Cl solute atom in the Σ9 (114)/[1-10] symmetric tilt GB of face-centred cubic Cu, solute on the roomiest Cu site, 1.08 nm² of boundary per solute atom
functional: r²SCAN
remark: this method missed its lab check
segregation energy relative to a substitutional site in bulk Cu (negative = favorable segregation): -0.56 eV

Pd at the Cu(111)/TiN(111) coincidence interface with N-terminated TiN, on the highest-compression Cu site, 1 solute per 0.66 nm², 4:3 surface-cell ratio, 30° in-plane rotation, TiN under -2.4% and -2.4% strain
functional: r²SCAN
remark: not checked against measurements; an idealized interface, with no sites tried inside the TiN
segregation energy relative to a substitutional site in bulk Cu (negative = favorable segregation): 0.46 eV

Ga at the Cu(111)/Ru(0001) coincidence interface, in place of copper at 3.2 Å from the interface, solute coverage of one atom per 0.72 nm², 13 surface cells matched to 12, twisted by 16.1°, ruthenium under -2.7% and -2.7% strain
functional: r²SCAN
remark: not checked against measurements; an idealized interface, with no sites tried inside the Ru
segregation energy relative to a substitutional site in bulk Cu (negative = favorable segregation): -0.02 eV